Calculated properties

YNi2B2 [Fddd], [001] axis strained uniaxially by +1%
functional: DFT-r2SCAN
density of states within about 0.2 eV of the Fermi level: 0.529 states/eV per atom
energy relative to the unstrained cell: 0.517 meV/atom
uniaxial stress, positive in tension: 1.058 GPa